Simulation summary

## K2CaMg5Sn4Sb6O30 (P3)
HSE06 hybrid DFT results
theoretical E_gap: 4.40 eV

## ZnPt11Sn12Te12 (P1)
r2SCAN+rVV10 results
theoretical E_gap: 0.00 eV

## Mg4Te3Se (I-42m)
HSE06 hybrid DFT results
theoretical E_gap: 3.14 eV

## AlGeAsO6 (P42nm), start: HSE06
G0W0 from HSE06 with spin-orbit coupling results
theoretical E_gap: 5.35 eV

## SmNi4Sn2 (I4/mcm)
r2SCAN meta-GGA results
remark: 4f levels left out
theoretical E_gap: 0.00 eV

## GaAlN2 (I-42d)
HSE06 hybrid DFT results
theoretical E_gap: 4.22 eV

## ScTaCo2Sb2 (I-42d)
HSE06 hybrid DFT results
theoretical E_gap: 1.54 eV

## AuInSe2 (I-42m), start: r²SCAN
GW (G0W0 from r2SCAN) results
theoretical E_gap: 2.81 eV

## Na3LiDy4Pd24O32 (Imm2)
HSE06 hybrid DFT results
remark: 4f levels left out
theoretical E_gap: 0.47 eV

## NaGeP (R3m)
HSE06+D3 results
theoretical E_gap: 1.01 eV

## Y2SeS2 (Pnma)
HSE06+D3 results
theoretical E_gap: 1.19 eV

## Mg17AlTe18 (P2/m)
HSE06 hybrid DFT results
theoretical E_gap: 2.80 eV